Calculated properties

r2SCAN+DMFT at 600 K with a fixed double counting run on FeCo₂B (space group No. 62) finished: resistivity's change with a tenth of the assumed scattering rate = 7 %, paramagnet's power factor at 600 K by DMFT = 0.1 μW/(cm K²), paramagnet's electronic thermal conductivity at 600 K by DMFT = 15.0 W/(m K)
r2SCAN+DMFT at 600 K with a fixed double counting run on Co2VGa (space group Fm-3m) finished: resistivity's change with a tenth of the assumed scattering rate = 30 %, paramagnet's electronic thermal conductivity at 600 K by DMFT = 9.1 W/(m K)
PBEsol+DMFT at 600 K run on Sr₃CaMn₂FeO₁₀ (space group No. 107) finished: resistivity's change with a tenth of the assumed scattering rate = 9 %, paramagnet's electronic thermal conductivity at 600 K by DMFT = 1.8 W/(m K), paramagnet's power factor at 600 K by DMFT = 0.4 μW/(cm K²)
r2SCAN+DMFT at 600 K with a fixed double counting run on MnFe₄Ga (space group No. 2) finished: resistivity's change with a tenth of the assumed scattering rate = 2 %, paramagnet's power factor at 600 K by DMFT = 0.3 μW/(cm K²), paramagnet's electronic thermal conductivity at 600 K by DMFT = 10.6 W/(m K)
r2SCAN+DMFT at 600 K run on NiPtO₂ (space group No. 166) finished: resistivity's change with a tenth of the assumed scattering rate = 84 %
r2SCAN+DMFT at 600 K with a fixed double counting run on Heusler Ni2MnGe (space group Fm-3m) finished: resistivity's change with a tenth of the assumed scattering rate = 28 %, paramagnet's power factor at 600 K by DMFT = 2.8 μW/(cm K²), paramagnet's electronic thermal conductivity at 600 K by DMFT = 15.8 W/(m K)
r2SCAN+DMFT at 600 K with a fixed double counting run on Co₇Al₃ (space group No. 12) finished: resistivity's change with a tenth of the assumed scattering rate = 11 %, paramagnet's electronic thermal conductivity at 600 K by DMFT = 8.9 W/(m K)
r2SCAN+DMFT at 600 K with a fixed double counting run on SmFe2Co2B (space group Cmm2) finished: resistivity's change with a tenth of the assumed scattering rate = 3 %, paramagnet's power factor at 600 K by DMFT = 0.0 μW/(cm K²), paramagnet's electronic thermal conductivity at 600 K by DMFT = 11.0 W/(m K)
r2SCAN+DMFT at 600 K with a fixed double counting run on CrCo₆Ga₅ (space group No. 164), double counting: fixed, bands: r2scan, kelvin: 600 finished: resistivity's change with a tenth of the assumed scattering rate = 18 %, paramagnet's power factor at 600 K by DMFT = 5.3 μW/(cm K²), paramagnet's electronic thermal conductivity at 600 K by DMFT = 9.8 W/(m K)
r2SCAN+DMFT at 600 K with a fixed double counting run on MnCoB2 (space group Pmc21) finished: resistivity's change with a tenth of the assumed scattering rate = 36 %, paramagnet's electronic thermal conductivity at 600 K by DMFT = 11.5 W/(m K)
r2SCAN+DMFT at 600 K with a fixed double counting run on inverse Heusler Fe₂CoAl, double counting: fixed, bands: r2scan, kelvin: 600 finished: resistivity's change with a tenth of the assumed scattering rate = 1 %, paramagnet's power factor at 600 K by DMFT = 1.3 μW/(cm K²), paramagnet's electronic thermal conductivity at 600 K by DMFT = 7.3 W/(m K)
r2SCAN+DMFT at 600 K with a fixed double counting run on Fe4GaAl3 (space group Pmmm) finished: resistivity's change with a tenth of the assumed scattering rate = 20 %, paramagnet's power factor at 600 K by DMFT = 0.2 μW/(cm K²), paramagnet's electronic thermal conductivity at 600 K by DMFT = 14.4 W/(m K)